First-principles data

## Pu₂Ti₂O₇ in C2/m
r2SCAN+U results
distance between the nearest titanium and oxygen atoms: 1.83 Å
distance between the nearest plutonium and oxygen atoms: 2.34 Å

## BiHfZrO₆ in Cmm2
DFT (r2SCAN) results
distance between the nearest hafnium and oxygen atoms: 2.03 Å
distance between the nearest zirconium and oxygen atoms: 2.03 Å
distance between the nearest bismuth and oxygen atoms: 2.12 Å

## FeAsO4 in P6422
r2SCAN+U results
distance between the nearest arsenic and oxygen atoms: 1.67 Å
distance between the nearest iron and oxygen atoms: 1.86 Å

## Li₄PN₃ in Cc
DFT (r2SCAN) results
distance between the nearest phosphorus and nitrogen atoms: 1.58 Å
distance between the nearest lithium and nitrogen atoms: 1.95 Å